Calculated properties

* MgCdZn2O4 [P3m1]: HSE06@PBE calculated widest gap near the Fermi level 2.118 eV, calculated gap between filled and empty levels 2.118 eV
* dhcp aluminum(0001) slab, 16.2 Å thick layer: rSCAN work function 4.18 eV [observed: Al (Fm-3m): work function = 4.24 eV (298 K, contact potential difference)]
* wurtzite boron arsenide, neutral boron vacancy (V(B)), 36-atom host supercell, B-rich regime: MACE-MPA-0+D3(BJ) (machine-learned potential) defect formation energy 1.64 eV
* In3Sn [I4/mmm]: DFT-PBE highest zone-centre vibration of the computed cell 101.6 cm⁻¹
* Ga4AlN5(100) slab [I-4], 3.5 Å thick layer: DFT-PBE calculated smallest direct gap 1.224 eV [observed: Al0.2Ga0.8N (alloy, P63mc): optical gap = 3.88 eV (film, n-type, on sapphire, from transmission cut-off near 320 nm, nominal composition, optical transmission)]
* NaNCO [R3m], (11-20) surface, 5.2 Å film: DFT (LDA) surface energy 0.31 J/m²
* Al5P4As(11-20) slab [R3m], 5.9 Å thick layer: DFT (LDA) (remark: doubtful: it includes the strain energy of another functional's geometry) surface energy 1.11 J/m²
* magnesium metasilicate [R32], neutral magnesium vacancy (V(Mg)), 40-atom simulation cell: DFT-PBEsol calculated widest gap near the Fermi level 4.421 eV, calculated gap between filled and empty levels 0.053 eV [observed: undoped MgSiO3 (enstatite, Pbca): band gap = 8.8 eV (300 K, normal-incidence specular reflectance)]